Computed values

Compound  Case  Theory  Remark  W 4f7/2 core-level binding energy relative to E_F (calibrated against one experimental peak) [eV]  W 4f7/2 relative binding energy (substrate line set to zero) [eV]  W 4f7/2 initial-state shift vs. the substrate line [eV]  Final-state (screening) contribution to the W 4f7/2 binding energy shift from the substrate line [eV]
bare W(110)  surface W atom (bonded to 10 W, and to 2 C of the adsorbate; 0.2 Å above the adsorbate-free surface's top heavy atom; one of 2 alike) beside intact adsorbed Mo(CO)6, coverage 0.88 per nm²  r²SCAN ΔSCF on r²SCAN+rVV10 geometries  its lab check passed, but had no case like this; at best metastable, as a reacted form is lower  31.53  0.14  0.32  -0.18